Computed values

1. Nb4MnO12 (space group P1, No. 1): r2SCAN+U volume 12.5 Å³/atom
2. RuCuO4 (space group P21/c, No. 14): r2SCAN+U plasma frequency 1.72 eV, rms Fermi velocity 2.24 ×10⁵ m/s, resistivity times mean free path 44.0 ×10⁻¹⁶ Ω m², lowest plasma frequency 0.68 eV, highest plasma frequency 2.27 eV, resistivity times mean free path along best axis 30.8 ×10⁻¹⁶ Ω m²